Calculated properties

K4Np3S8 (space group R-3m) | r2SCAN+rVV10 | ΔE_f -1.70 eV atom⁻¹
Sr2Rh3Sn (space group R-3m) | DFT-r2SCAN | ΔE_f -0.50 eV atom⁻¹
Ra2CdB6O12 (space group R-3) | DFT-r2SCAN | ΔE_f -2.68 eV atom⁻¹
HfNi2Si2 (space group P4/nmm) | DFT-r2SCAN | ΔE_f -0.77 eV atom⁻¹
C4H14CdCl4N2 (space group P2_1/c) | r2SCAN+rVV10 | ΔE_f -0.54 eV atom⁻¹
Cr4O3F9 (space group P1) | r2SCAN+U | ΔE_f -2.59 eV atom⁻¹
Ba2Au6SnSb (space group C2/m) | DFT-r2SCAN | ΔE_f -0.52 eV atom⁻¹
MgZr2Ga9 (space group P4/mmm) | DFT-r2SCAN | ΔE_f -0.32 eV atom⁻¹
Ni7AlGe2 (space group I4/mmm) | DFT-r2SCAN | ΔE_f -0.24 eV atom⁻¹
CaRuSi2 (space group P2_1/m) | DFT-r2SCAN | ΔE_f -0.69 eV atom⁻¹
Tl2U3Te6 (space group C2/m) | r2SCAN+rVV10 | ΔE_f -0.87 eV atom⁻¹
AgGa5Se8 (space group P-42m) | r2SCAN+rVV10 | ΔE_f -0.64 eV atom⁻¹
Fe3GaGe2 (space group P6/mmm) | DFT-r2SCAN | ΔE_f -0.08 eV atom⁻¹
AuSb2Xe2F12 (space group P-1) | r2SCAN+rVV10 | ΔE_f -1.96 eV atom⁻¹
BiMgPaO6 (space group P312) | DFT-r2SCAN | ΔE_f -2.49 eV atom⁻¹
Ca2Rh (space group Fm-3m) | DFT-r2SCAN | ΔE_f -0.23 eV atom⁻¹